Computed values

Q: What does DD-PBE0 on HSE06 geometries give for Li on Ga's site next to interstitial H in wurtzite GaN (space group P63mc) (charge 0, spin 1/2, about Cs symmetry, nucleus: Ga with 4 N at 1.92 to 1.94 Å, 1.94 Å from the atom with the most spin, mean of 2 alike) (remark: the isotropic part lacks core polarization)?
A: The isotropic hyperfine parameter a(⁶⁹Ga) is -98.7 MHz and the dipolar hyperfine coupling T(⁶⁹Ga) (A∥ = A_iso + 2T) is 1.54 MHz.

Task: estimate the PBEsol on HSE06 geometries result for the O_As-Te_As associate in GaAs (charge +1, spin 1/2, about C1 symmetry, nucleus: Ga with 1 O at 1.97 Å, 2 As at 2.44 to 2.48 Å and 1 Te at 2.74 Å, 3.84 Å from the atom with the most spin) (remark: this charge is never the stable one; the isotropic part lacks core polarization).
Answer: isotropic hyperfine parameter a(⁶⁹Ga) 217 MHz and dipolar hyperfine coupling T(⁶⁹Ga) (A∥ = A_iso + 2T) 4.24 MHz

Q: What does DD-PBE0 on HSE06 geometries give for Ca on Ga's site next to a vacancy of O in beta-Ga2O3 (space group C2/m) (charge +3, spin 1, on the Ga site with 4 O at a mean 1.84 Å and the O site with 3 Ga at a mean 1.91 Å, about C1 symmetry, nucleus: Ga with 4 O at 1.82 to 1.86 Å, 3.38 Å from the atom with the most spin) (remark: the isotropic part lacks core polarization)?
A: The isotropic hyperfine parameter a(⁶⁹Ga) is -7.01 MHz and the dipolar hyperfine coupling T(⁶⁹Ga) (A∥ = A_iso + 2T) is 0.25 MHz.